Simulation summary

Crystal & Space group & Case & Method & Remark & Result & experiment \\
\hline
U$_{2}$SbAsSe$_{2}$ & P2$_{1}$/m & (010) surface plane, t$_{film}$ = 6.0 Å & DFT (LDA) & - & magnetic moment 0.8 Bohr magnetons per atom & - \\
Al$_{5}$Lu$_{3}$O$_{12}$ & Ia$\bar{3}$d & - & hybrid DFT (HSE06) & - & lattice constant a 11.91 Å & a = 11.916 Å (garnet) \\
MnNaRb$_{2}$F$_{6}$ & I4/mmm & (100) surface plane, t$_{film}$ = 11.7 Å & hybrid DFT (HSE06) & - & average nearest-neighbor distance 2.152 Å; slab thickness d between the centres of the outermost atoms 11.34 Å; minimum distance between any two atoms 1.814 Å & - \\
InLa$_{5}$Te$_{4}$ & I4/m & S$_{\mathrm{Te}}$, 1 out of 16 & DFT (r2SCAN) & - & lattice constant a 10.28 Å; c 6.484 Å; ⟨d⟩ from the doped site to its 6 NNs 3.076 Å; volume change per atom -1.384 % & - \\
GaNi$_{4}$Ta & C2/m & (010) surface plane, t$_{film}$ = 11.7 Å & hybrid DFT (HSE06) & - & DOS within ~0.2 eV of E$_{F}$ 0.397 states/eV per atom & - \\
AuAsTe & Pca21 & sheet, 2 layers & r2SCAN+D3(BJ) & - & ionization energy 4.8 eV & - \\
Au$_{4}$CdMg$_{3}$Ba$_{3}$ & Cm & - & SevenNet-0 (machine-learned potential) & - & K$_{0}$ 36 GPa & - \\
MoWS$_{3}$Se & - & In$_{\mathrm{W}}$ in a sheet, 1 out of 6 & DFT-PBEsol & - & lattice constant a 3.218 Å; b-axis length 5.584 Å; thickness d from the bottommost to the topmost atom 3.336 Å; ⟨d⟩ from the doped site to its 6 NNs 2.621 Å; relative variation of the area per atom 2.966 % & - \\
Ba2AuGa3Al4 & P-4m2 & - & DFT (r2SCAN) & - & lattice constant a 4.527 Å; c 11.06 Å & - \\
SnGe$_{12}$Si$_{3}$ & P3m1 & Sb$_{\mathrm{Si}}$ (site 2 of 3), 1 out of 9 & r2SCAN+rVV10 & doubtful: it includes the strain energy of another functional's geometry & energy of substitution 0.8 eV & - \\
AgGe$_{2}$As$_{3}$ & Cc & Se$_{\mathrm{As}}$ (site 1 of 3), 1 out of 18 & DFT (LDA) & - & calculated energy gap between occupied and unoccupied states 0.000 eV & - \\
MgSO$_{4}$ & I$\bar{4}$ & Se$_{\mathrm{S}}$, 1 out of 4 & HSE03 & - & calculated maximum gap around the Fermi energy 6.403 eV; calculated energy gap between occupied and unoccupied states 6.403 eV & - \\
Mo$_{6}$Nb & R$\bar{3}$m & (0001) surface plane, t$_{film}$ = 19.1 Å & MACE-MPA-0 (machine-learned potential) & - & surface energy σ 3.4 J/m² & - \\
Nb$_{2}$Hf$_{3}$C$_{3}$N$_{2}$ & I4/mmm & (001) surface plane, t$_{film}$ = 11.3 Å & HSEsol & - & calculated band gap 0.0 eV & - \\
Hg$_{2}$ZnCo$_{3}$Zr$_{3}$ & Amm2 & - & DFT (r2SCAN) & doubtful: the reference from which the result counts may be unsound & ZrCoZn–ZrCoHg mixing energy (P$\bar{6}$2m endmembers as reference) -35.68 meV per atom & - \\
Hf$_{2}$Si & - & slab cut parallel to the (10$\bar{1}$0) plane, t ≈ 12 Å, outermost Hf atoms replaced with Ta & hybrid DFT (HSE06) & - & DOS within ~0.2 eV of E$_{F}$ 0.527 states/eV per atom & - \\
Al$_{4}$PtGe & P4/mmm & (101) surface plane, t$_{film}$ = 3.4 Å & MS1 & doubtful: it includes the strain energy of another functional's geometry & surface energy σ 1.0 J/m² & - \\
Ge2Si5C & Cm & (010) surface, 3.7 Å film & DFT-PBEsol & - & electron affinity (EA) 4.6 eV & - \\
CoRu$_{2}$Cr & P4/mmm & Ru$_{\mathrm{Co}}^{0}$, periodic cell with 32 atoms & DFT-PBEsol & doubtful & total spin moment per cell 0.348 μB & - \\
WZrSi & Fmmm & - & DFT-PBEsol & - & DOS within ~0.4 eV of E$_{F}$ 0.473 states/eV per atom & - \\
InCu$_{3}$Ag$_{2}$ & Cm & (010) surface plane, t$_{film}$ = 9.1 Å & hybrid DFT (HSE06) & - & DOS within ~0.2 eV of E$_{F}$ 0.322 states/eV per atom & - \\
CoHfSi & Pnma & (001) surface plane, t$_{film}$ = 3.5 Å & HISS & - & calculated band gap 0.0 eV & - \\
In$_{3}$Pd$_{13}$ & Amm2 & v$_{\mathrm{Pd}}^{0}$ (site 2 of 7), Pd-rich limit, 32-atom supercell & DFT (r2SCAN) & - & E$_{form}$ 1.3 eV & - \\
CuSO$_{4}$ & P$\bar{4}$2c & (101) surface plane, t$_{film}$ = 7.9 Å & hybrid DFT (HSE06) & doubtful: it includes the strain energy of another functional's geometry & surface energy σ 0.1 J/m² & - \\